Computed values

formula & symmetry & case & functional & remark & result \\
\hline
monoclinic Mo$_6$MnFeAl$_4$C$_4$ & Cm & +2.4% uniaxial strain along [010] & r2SCAN & - & volume 12.8 Å³/atom \\
rhombohedral Mg$_6$S$_5$Te & R3 & - & PBEsol & - & mean electron effective mass 0.24 m_e \\
orthorhombic Sr$_2$P$_2$O$_5$ & Immm & - & PBEsol & doubtful: the gap is so narrow that the bands may be inverted & hole mass (harmonic mean over directions) 0.595 m_e \\
tetragonal KGaPbS$_4$ & I$\bar{4}$ & - & HSE06 & - & mean electron effective mass 0.73 m_e \\
monoclinic C$_6$H$_4$BClF$_3$AsO$_2$ & C2/c & - & r²SCAN+D3(BJ) & - & mean electron effective mass 3.59 m_e \\
Au4Zn5 & I4/mmm & on the lattice of Cu4Zn5 & PBEsol & - & density of states within about 0.2 eV of the Fermi level 0.201 states/eV per atom \\
orthorhombic TaPt$_6$Pb & Amm2 & - & r2SCAN & - & lattice constant a 7.999 Å; lattice constant b 5.705 Å; lattice constant c 17.35 Å; density 19.61 g/cm³; mean distance to the nearest neighbour 2.749 Å; shortest distance from Pt to its first shell of neighbours 2.707 Å \\
K2CuAuF6 & I4/mmm & - & PET-MAD-S 1.6 (machine-learned potential) & without LO-TO splitting & highest zone-center phonon frequency 519 cm-1 \\
MgBiSeS & R3m & - & r2SCAN & - & formation energy -0.70 eV/atom \\
Al3BAs4 & Cm & on the lattice of Ga3BAs4 & r2SCAN & - & mean distance to the nearest neighbour 2.269 Å; mean distance from the Al site to its 4 nearest neighbours 2.431 Å \\
rhombohedral AgPO$_3$ & R$\bar{3}$ & on the lattice of AgVO3 & HSE06 & - & computed smallest direct gap 1.952 eV \\
trigonal ScSnIO$_6$ & P312 & - & MACE-MPA-0 (machine-learned potential) & - & formation energy -1.65 eV/atom \\